Task: estimate the LDA result for perovskite BaTiO3 with 6 Ca for Ba in 8 formula units (one quasi-random cell, stress-free, space group P42mc, pseudocubic axes a ≤ b ≤ c) (remark: not checked against measurements; the perovskite cell's tilts and polarity may come from its cation order).
Answer: average M–X–M angle between connected octahedra 158.2 °

Task: estimate the r2SCAN+rVV10 result for perovskite SrTiO3 with 4 Ca for Sr in 8 formula units (one quasi-random cell, (001) film at +1% biaxial strain, space group Pm, pseudocubic axes a ≤ b) (remark: not checked against measurements; the perovskite cell's tilts and polarity may come from its cation order; for one orientation of the dopants).
Answer: average M–X–M angle between connected octahedra 161.0 °

Q: What does r2SCAN+rVV10 give for Ca-substituted perovskite BaZrO3 (4 Ca on Ba sites per 8 formula units) (one quasi-random atomic arrangement, vanishing stress tensor, symmetry Pm, pseudo-cubic axes a, b, c from shortest to longest) (remark: not checked against measurements; the perovskite cell's tilts and polarity may come from its cation order)?
A: The average M–X–M angle between connected octahedra is 155.5 ° and the maximum deviation of the cell angles from 90° is 0.1 °.